Calculated properties

formula; space group; case; functional; remark; result
orthorhombic Ir2LaAs2; Cmme, no. 67; Ge substitutional on As (5-fold site), on 1 of 12 sublattice sites; PBE; -; "unit-cell parameter a 6.134 Å; b lattice parameter 6.143 Å; c 10.09 Å; ⟨dNN⟩ (dopant site, 5-fold coordination) 2.561 Å; relative change in volume per atom 0.070 %"
monoclinic Zn2CdMgSeS3; Cm, no. 8; -; PET-OMat-S (machine-learned potential); -; "Hill-averaged shear modulus GH 22.99 GPa; Young's modulus (Voigt–Reuss–Hill average) 60.77 GPa; highest Γ-point phonon frequency of the simulation cell 336.9 cm⁻¹; ΔH_mix relative to MgCdZn2Se4 (Cm) and MgCdZn2S4 (Cm) 7.831 meV atom⁻¹"
tetragonal AlGa2Sb3; I-4m2, no. 119; (100) surface, slab thickness = 6.6 Å; r2SCAN; -; electron affinity (EA) 4.65 eV
ScInSiGeO7; P1; neutral O vacancy (site 6 of 7), 33-atom cell, from the pure elements; PBE; -; formation enthalpy 5.14 eV
C; -; Si substituting for C in a sheet, 1 in 32; SCAN; doubtful; IP 4.48 eV
CoNiGeSi; Pmc21; (010) surface, 11.6 Å film; r2SCAN; -; density of states within about 0.2 eV of the Fermi energy 0.321 states/eV per atom
monoclinic ordered Sn0.2Si0.3Ge0.5; C2, no. 5; Sb substitutional on Si (site 1 of 2), on 1 of 9 sublattice sites; r2SCAN; -; "calculated largest spacing between adjacent energy levels near the Fermi level 0.624 eV; calculated HOMO-LUMO gap 0.000 eV"
trigonal PtSTe; P3m1, no. 156; Bi substitutional on Te, on 1 of 9 sublattice sites; PBE; -; density of states within about 0.4 eV of the Fermi energy 0.273 states/eV per atom